At the SCAN+rVV10 level, tetragonal tungsten hemiboride in I4/mcm (under uniaxial strain of +1.5% in the [100] direction) shows a density of states within about 0.2 eV of the Fermi level of 0.532 states/eV per atom, an energy relative to the unstrained cell of 3.462 meV/atom and a uniaxial stress, positive in tension of 6.285 GPa. According to PBEsol, BaGaSi in P-6m2 has a phonon-limited resistivity at 300 K of 126 μΩ cm.